Simulation summary

Q: What does HSE06 give for the (100) face of CaRuAsF [P4/nmm] (4.0 Å film)?
A: The ionization potential is 4.31 eV.

Q: What does HSE06 give for a film, in (100) orientation, of AgAlO2 (about 11 Å thick, with Cu for the outermost Ag)?
A: The ionization potential is 5.45 eV.

Q: What does HISS give for the (11-20) face of PbSnO3 [R-3c] (8.7 Å film)?
A: The ionization potential is 6.68 eV.

Task: estimate the AM05 result for the (010) face of ordered CdSe0.6Te0.4 [R3m] (4.4 Å film).
Answer: ionization potential 5.53 eV

Task: estimate the PBEsol result for the (10-10) face of CdCo2F6 [P-31m] (17.9 Å film) (remark: doubtful: the cells may be in different spin or electronic states, so their differences needn't come from the stated change).
Answer: ionization potential 4.79 eV

Q: What does mTASK give for a sheet of InSiS3 [C2/m] (1 layer)?
A: The ionization potential is 6.44 eV.

Q: What does HSE06 give for the (010) face of ordered In0.5Ga0.5As [Pmc21] (14.4 Å film)?
A: The ionization potential is 5.13 eV.

Q: What does HSE06 give for the (010) face of Cd2HgSeTe2 [Cm] (6.8 Å film)?
A: The ionization potential is 5.71 eV.